Computed values

crystal & case & theory & remark & result \\
\hline
clean CoSi$_2$(111) surface with Si–Co–Si trilayer termination & surface Co atom (bonded to H and 7 Si; 0.5 Å below the adsorbate-free surface's top heavy atom) beside reacted SiH3(NEt2) (split into C4H12NSi (on Co and Si) and H (on Co and Si)), adsorbed at a surface density of 0.91 × 10¹⁴ per cm² & r2SCAN+rVV10 & other products may be lower & bond length Co-H 1.60 Å; shortest bond length Co-Si 2.22 Å; longest bond length Co-Si 2.38 Å \\
bare (0001)-oriented cobalt surface & surface Co atom (bonded to H and 9 Co; level with the adsorbate-free surface's top heavy atom; one of 4 alike) beside reacted H2S (split into S (on Co) and 2 × H (on Co)), adsorbed at a surface density of 1.19 × 10¹⁴ per cm² & r2SCAN+rVV10 & other products may be lower & bond length Co-H 1.74 Å; shortest bond length Co-Co 2.40 Å; longest bond length Co-Co 2.48 Å \\